DFT results

amorphous SiO₂ with 4.1 OH groups/nm², Sn atom (in C8H25N4Sn; bonded to 4 N, and to O of the surface) of reacted Sn(NMe2)4 (turned into C8H25N4Sn (with H from the slab, on O)), coverage 0.69 per nm²
functional: HSE06 ΔSCF on r2SCAN+rVV10 geometries
remark: its lab check passed, but had no case like this; one small patch, and a learned potential made the glass; the surface is metastable, as it has a lower form; its calibration, in a metal, may not carry over; other products may be lower
Sn 3d5/2 BE (vs. E_vac of the adsorbate-free surface, one-point calibration to experiment): 492.26 eV

amorphous-phase InGaZnO₄, O atom (neighbours Ga at 1.82 Å (which has 4 O), Zn at 2.04 Å (5 O), In at 2.10 Å (5 O)), defect-free, quenched sample 5
functional: r2SCAN ΔSCF
remark: not checked against measurements; a learned potential made the glass
O 1s core-level shift (CLS) from the mean O binding energy in the pristine film: -0.19 eV